DFT results

Compound  Symmetry  System  Functional  Remark  Result
In2Te3  R-3c  (10-11) surface, 9.2 Å film  r2SCAN meta-GGA  -  ionization potential 5.61 eV
HfMgSc2(10-10)  R-3m, no. 166  4.6 Å thick film  DFT-LDA  doubtful: it includes the strain energy of another functional's geometry  surface energy 1.56 J/m²
MgO3Zn2(010)  Cc, no. 9  4.8 Å thick film  r2SCAN meta-GGA  -  ionization potential 5.52 eV
Cd3Mg2S3Se2(100)  Imm2, no. 44  4.2 Å thick film  SG4  doubtful: it includes the strain energy of another functional's geometry  surface energy 0.35 J/m²
MgAsTe2Br  C2/m  -  GAM  -  formation energy -0.38 eV per atom
lutetium pyrogermanate  C2/m, no. 12  -  mBEEF  -  formation energy -2.87 eV per atom
Si2Ta2Ti  P4/mbm, no. 127  substitutional germanium on the silicon site (Ge_{Si}), substituted fraction x = 1/12  r2SCAN meta-GGA  -  density of states within about 0.4 eV of the Fermi level 0.318 states/eV per atom
CoNi2V3(101)  P4/mmm, no. 123  9.8 Å thick film  GGA-PBEsol  -  work function 4.51 eV
Bi3GaO6(001)  P21/c, no. 14  4.1 Å thick film  r2SCAN meta-GGA  doubtful: the cell's symmetry or starting geometry may have kept it from a lower structure  electron affinity 2.83 eV
GaPd4Y5(110)  P4/mmm, no. 123  4.9 Å thick film  r2SCAN meta-GGA  -  mean distance to the nearest neighbour 2.805 Å; distance between the film's outermost nuclei 2.587 Å; shortest distance between two atoms 2.766 Å
AlY2Zn2  P4/mbm, no. 127  -  HSE12  -  calculated band gap 0.00 eV
AlGe2LaTi  I-4m2, no. 119  -  PET-OMat-S (machine-learned potential)  without LO-TO splitting  highest zone-center phonon frequency 289 cm⁻¹